Calculated properties

V$_{2}$NAs in #194
functional: optB88-vdW
formation energy: -0.84 eV per atom

Li2RuIn in F-43m
functional: DFT (PBEsol)
formation energy: 0.01 eV per atom

InAlBP$_{3}$ in #31
functional: DFT (r2SCAN)
formation energy: -0.31 eV per atom

HgSiF$_{6}$ in #148
functional: r2SCAN+D4+SOC
formation energy: -2.75 eV per atom

In$_{2}$Ga$_{2}$P$_{3}$As in #115
functional: hybrid DFT (HSE06)
formation energy: -0.39 eV per atom

Hf2ZrVN2 in Pm
functional: hybrid DFT (HSE06)
remark: doubtful: it includes the strain energy of another functional's geometry
formation energy: -1.15 eV per atom

YRhInAl$_{4}$ in #123
functional: DFT (PBEsol)
formation energy: -0.61 eV per atom

A15 V$_{3}$Ga
functional: DFT (PBEsol)
formation energy: -0.21 eV per atom

CdBe$_{2}$STe$_{2}$ in #21
functional: hybrid DFT (HSE06)
formation energy: -0.32 eV per atom

Sr$_{2}$LaNbO$_{6}$ in #148
functional: DFT (r2SCAN)
formation energy: -3.28 eV per atom

Hg$_{5}$SSe$_{4}$ in #160
functional: DFT (PBEsol)
formation energy: -0.20 eV per atom

Ti$_{2}$PtIn in #123
functional: hybrid DFT (HSE06)
remark: doubtful: it includes the strain energy of another functional's geometry
formation energy: -0.55 eV per atom

Cd2Sn2ZnSe5 in R3m
functional: optB86b-vdW
remark: doubtful: it includes the strain energy of another functional's geometry
formation energy: -0.41 eV per atom

TaWMoP$_{3}$ in #146
functional: MS-PBEl
remark: doubtful: it includes the strain energy of another functional's geometry
formation energy: -0.59 eV per atom

Ta$_{2}$NbW$_{3}$C$_{4}$ in #6
functional: PET-MAD-S 1.6 (machine-learned potential)
formation energy: -0.41 eV per atom

Cs$_{2}$MgH$_{4}$ in #139
functional: hybrid DFT (HSE06)
formation energy: -0.26 eV per atom

LiSeAsS in #6
functional: DFT (r2SCAN)
formation energy: -0.69 eV per atom

SrMgCu$_{2}$ in #166
functional: MACE-MPA-0 (machine-learned potential)
formation energy: -0.09 eV per atom

Mn$_{4}$Zn$_{3}$GaGe$_{4}$ in #38
functional: DFT (r2SCAN)
formation energy: -0.08 eV per atom

As2S3 in C2/m
functional: SevenNet-0+D3(BJ) (machine-learned potential)
formation energy: -0.19 eV per atom
experimental value: As2S3 (α, orpiment, P21/c): formation enthalpy -85.8 kJ/mol (298.15 K)

SrRuIrAs$_{2}$ in #119
functional: DFT-LDA
formation energy: -0.63 eV per atom

InCuSn in #216
functional: OFR2
formation energy: -0.03 eV per atom

HfAuIn in #216
functional: TM
formation energy: -0.34 eV per atom

Fe$_{2}$Co$_{3}$Mn in #99
functional: SevenNet-0 (machine-learned potential)
formation energy: 0.02 eV per atom